First-principles data

HSE run on β-Ga2O3, Fe at the Ga position paired with interstitial H, charge +1, spin 5/2, on the Ga site with 6 O at a mean 2.00 Å, about Cs symmetry, nucleus: Ga with 4 O at 1.83 to 1.85 Å, 3.31 Å from the atom with the most spin, mean of 2 alike (remark: the isotropic part lacks core polarization) finished: gallium-69 hyperfine parameter along the principal axis of weakest coupling = 4.72 MHz, intermediate-magnitude principal value of the ⁶⁹Ga hyperfine tensor = 5.25 MHz, ⁶⁹Ga principal hyperfine coupling constant (largest in magnitude) = 7.53 MHz